Crystal & System & Method & Remark & Result \\
\hline
m-ZrO$_2$ (010) slab in vacuum (P21/c, 6 cation layers) & 2 Cl in place of one O, substitution density 1 per 27 Å² on each surface & HSE06 on r²SCAN+rVV10 geometries & not checked against measurements; the k-mesh can miss a band edge & two-surface average ionization energy (IE) 8.54 eV; EA (average of both surfaces) 4.12 eV; computed electronic band gap (counting any surface states) 4.42 eV \\
a free-standing (011) film of 8 cation layers cut from polar orthorhombic (Pca21) HfO2 & polar axis c, with 2 H2O taken up on each face and 1 × (H⁺ taken off on the positive face and H⁺ added on the negative face) per 37 Å² cell & r²SCAN+rVV10 & the same calculation in HSE06 missed its lab check; sensitive to the arrangement of H; the k-mesh can miss a band edge & IE from the bulk valence band edge (P⁺ face) 7.45 eV; IE from the bulk valence band edge (P⁻ face) 6.07 eV \\